DFT results

PBEsol predicts that ZrAuAl in P63/mmc (-1.5% uniaxial strain along [11-20]) has a frequency of the lowest Γ-point optical mode (negative values denote imaginary frequencies) of -85.25 cm⁻¹.
mBJ gives TiZr₂Se₃S₃ in P1, triclinic a computed VBM–CBM gap of 0.7 eV.
PET-MAD-S 1.6 (machine-learned potential) gives RuCu3 in I4/mmm a mean atomic volume of 12 Å³/atom.
PET-OMat-S (machine-learned potential) predicts that ordered Sr₂MgSb₁.₅As₀.₅ in Cm, monoclinic has an E_f of -1.0 eV/atom.
PBEsol predicts that HfSnGe₂O₈ in I4̄, tetragonal has an elastic modulus C33 of 278.3 GPa, an elastic modulus C44 of 54.51 GPa, a Poisson's ratio from the Hill-averaged bulk and shear moduli of 0.340, a polycrystalline longitudinal sound velocity of 6.378 km s⁻¹, an aggregate shear-wave velocity V_S of 3.141 km s⁻¹ and a Debye temperature derived from elastic moduli of 481.9 K.
TASK gives KNaLiSb in R3m an electron band mass of 0.30 mₑ.
PBEsol gives MgHfO₃ (magnesium hafnate) in R3̄, rhombohedral (remark: without LO-TO splitting) a highest Γ-point phonon frequency of 660 cm⁻¹.
DD-r²SCANH gives CdZn₅SSe₅ in Pm, monoclinic (on the lattice of MgZn5SSe5) a computed min. direct gap of 2.759 eV.
LDA predicts that LiIrGa₂ in Fm3̄m, cubic has an E_f of -0.5 eV/atom.
r²SCAN+SOC gives Rb₄MgP₂ in R3̄m, rhombohedral an E_f of -0.4 eV/atom.
PET-OMAD-S (machine-learned potential) predicts that PbSn in Pmna, orthorhombic (remark: metallic, and in good metals electrons carry most of the heat; the lattice part leaves out scattering by electrons, so may be too high) has an average lattice thermal conductivity at 300 K of 1.223 W m⁻¹ K⁻¹ and a directionally averaged lattice thermal conductivity at 300 K without isotope scattering of 1.226 W m⁻¹ K⁻¹.
r2SCAN gives TiGaTa₂C₄ in P2/m, monoclinic a mean distance d_avg of the 6 nearest atoms from the Ga site of 2.218 Å.
HSE06 gives BeCd₃HgTe₅ in P1, triclinic an E_f of -0.5 eV/atom.
PBEsol gives Cd₆HgS₆Se in R3m, rhombohedral a frequency of the lowest Γ-point optical mode (negative values denote imaginary frequencies) of 18.90 cm⁻¹.
Experimentally, Bi2Se2Te (skippenite, R-3m) at ambient pressure has a density of 7.94 g/cm³ (calculated from X-ray cell). Experimentally, Bi2Se2Te (tetradymite type, R-3m) at ambient pressure has a = 4.218, c = 29.24 Å. r²SCAN+D3(BJ) predicts that skippenite (Bi₂Se₂Te) in R3̄m, rhombohedral (at 1.5 GPa) has an a-axis lattice constant of 4.201 Å, a unit-cell parameter c of 29.08 Å, a D_calc of 7.886 g/cm³, a mean nearest-neighbour distance of 2.927 Å, a d_min(Se–first shell) of 2.856 Å and a distance from selenium to the furthest atom in its first coordination sphere of 2.856 Å.
PBEsol+SOC predicts that Heusler ZrPd₂Al has a density of states N(E) averaged over approximately E_F ± 0.2 eV of 0.690 states/eV per atom and a mean Fermi speed of 3.917 10⁵ m/s.